Calculated properties

With G0W0@r2SCAN + r2SCAN relaxation energies, we obtain for a substitutional H impurity at the P site in ordered Ga0.75Al0.25P [P-43m, no. 215] (chemically ordered alloy) (remark: a charge may not be stable; not converged with the cell's size; not checked against measurements) a transition level ε(1-/0) measured from the VBM of 1.90 eV and a transition level ε(2-/1-) measured from the VBM of 1.94 eV.
Calculations on Mn at an interstitial site in α-arsenic selenide with r2SCAN+rVV10 with HSE06 band edges (remark: a lower state may be missing; less sure for a partly filled d or f shell; a charge may not be stable) yield a transition level ε(2-/1-) measured from the VBM of 1.71 eV and a transition level ε(2-/1-) measured down from the CBM of 0.29 eV.
With DFT-HSE06, we obtain for interstitial B in Zn4SeS3 [P-43m] (an ordered alloy) (remark: a lower state may be missing; the host's gap may be too narrow; this method missed its lab check) a transition level ε(1+/3+) measured from the VBM of 1.20 eV, a transition level ε(1+/3+) measured down from the CBM of 1.84 eV, a transition level ε(0/1+) measured from the VBM of 1.91 eV, a transition level ε(0/1+) measured down from the CBM of 1.12 eV, a transition level ε(1-/0) measured from the VBM of 2.60 eV and a transition level ε(1-/0) measured down from the CBM of 0.43 eV.
With DFT-HSE06, we obtain for Sn on Mg's site in MgZn3Se4 [P-43m] (an ordered alloy) (remark: the host's gap may be too narrow) a transition level ε(1+/2+) measured from the VBM of 1.44 eV, a transition level ε(1+/2+) measured down from the CBM of 1.20 eV, a transition level ε(0/1+) measured from the VBM of 1.74 eV and a transition level ε(0/1+) measured down from the CBM of 0.89 eV.
Calculations on a substitutional Bi impurity at the Y site in C-type yttria (ground-state configuration in each charge state) with DD-r2SCAN (remark: not checked against measurements) yield a transition level ε(0/2+) measured from the VBM of 2.56 eV, a pressure coefficient of ε(+2/0) − EV of 26 meV/GPa and a d(EC − ET)/dp, +2/0 level of 3 meV/GPa.
With HISS, we obtain for a H–vacancy defect pair (H(i)–V(O)) in monoclinic hafnia [P2_1/c, no. 14] (O site, CN = 3 (Hf), d_avg = 2.08 Å, M = 0 μB (q = +3), 1 μB (q = +2)) (remark: one charge is never the lowest (negative U); the pair isn't bound at some charges; this method missed its lab check) a transition level ε(2+/3+) measured from the VBM of 4.14 eV and a transition level ε(2+/3+) measured down from the CBM of 2.44 eV.
With DFT-HSE06, we obtain for Pt on Zr's site in monoclinic ZrO2 [P21/c] (net spin 2 μB at charge +2 and 1 μB at charge +1) (remark: the same atoms are lower as another defect; the host itself traps this carrier about as well) a transition level ε(1+/2+) measured from the VBM of 0.27 eV and a transition level ε(1+/2+) measured down from the CBM of 5.02 eV.
With DFT-HSE06, we obtain for a substitutional Sr impurity at the Zr site in ordered Hf0.5Zr0.5O2 [P-1, no. 2] (chemically ordered alloy) (remark: the host's gap may be too narrow) a transition level ε(0/1+) measured from the VBM of 0.83 eV, a transition level ε(0/1+) measured down from the CBM of 4.61 eV, a transition level ε(2-/0) measured from the VBM of 1.27 eV and a transition level ε(2-/0) measured down from the CBM of 4.18 eV.
With DFT-r2SCAN, we obtain for an extra W atom in hydrogenated amorphous silicon carbide (SiC:H) with 42% H (mean over cells' lowest sites) (remark: not checked against measurements; the glass is a bond-switching model; an electronic state is unsure; inside a band) a transition level ε(1+/2+) measured from the VBM of -0.12 eV.
With DD-RSH-CAM, we obtain for interstitial Co in tetragonal PbTiO3 [P4mm] (remark: a lower state may be missing; less sure for a partly filled d or f shell; this method missed its lab check) a transition level ε(1-/1+) measured from the VBM of 3.07 eV and a transition level ε(1-/1+) measured down from the CBM of 0.79 eV.
With r2SCAN+rVV10, we obtain for an adatom of F on free-standing monolayer WS2 (2H) under 2% biaxial compression (remark: such values missed their lab check) a transition level ε(0/1+) measured from the VBM of 0.25 eV, a transition level ε(0/1+) measured down from the CBM of 1.85 eV, a vacuum-aligned ε(+1/0) of -5.61 eV, a transition level ε(1-/0) measured from the VBM of 0.97 eV, a transition level ε(1-/0) measured down from the CBM of 1.13 eV and a vacuum-aligned ε(0/-1) of -4.89 eV.
With PBEsol on r2SCAN geometries, we obtain for an Ir atom dissolved interstitially in amorphous La2Si2O7 (averaged over the lowest-energy site in each cell) (remark: not checked against measurements; a learned potential made the glass) a transition level ε(2+/3+) measured from the VBM of 1.09 eV, a transition level ε(1+/2+) measured from the VBM of 1.53 eV and a transition level ε(1-/1+) measured from the VBM of 2.49 eV.
With r2SCAN with HSE06 band edges, we obtain for interstitial Co in PbZrO3 [Pbam] (remark: a lower state may be missing; less sure for a partly filled d or f shell; the host's gap is unsure) a transition level ε(2+/3+) measured from the VBM of 1.37 eV, a transition level ε(2+/3+) measured down from the CBM of 2.48 eV, a transition level ε(1+/2+) measured from the VBM of 2.21 eV and a transition level ε(1+/2+) measured down from the CBM of 1.64 eV.
Calculations on a substitutional Ge impurity at the La site in hexagonal lanthana (spin-polarized, total moment 1 μB at charge state 0 and 0 μB at charge state -1, not the lowest-energy structure but a metastable one at charge state -1) with DFT-r2SCAN (remark: one charge is never the lowest (negative U); this method missed its lab check) yield a transition level ε(1-/0) measured from the VBM of 2.20 eV and a transition level ε(1-/0) measured down from the CBM of 2.02 eV.
With DFT-HSE06, we obtain for a vacancy–Mn defect pair (V(Ga)–Mn(Ga)) in α-gallium nitride (ground-state configuration in each charge state) (remark: the spin is unsure; not checked against measurements) a transition level ε(0/1+) measured from the VBM of 0.99 eV, a pressure coefficient of ε(+1/0) − EV of 10 meV/GPa and a d(EC − ET)/dp, +1/0 level of 28 meV/GPa.
With DFT-r2SCAN, we obtain for an Ca atom dissolved interstitially in amorphous Si2N2O (averaged over the lowest-energy site in each cell) (remark: not checked against measurements; a learned potential made the glass; the guest binds to a flaw of the glass in some cells; a charge between them is left out, as it didn't stay on the guest) a transition level ε(0/2+) measured from the VBM of 1.41 eV.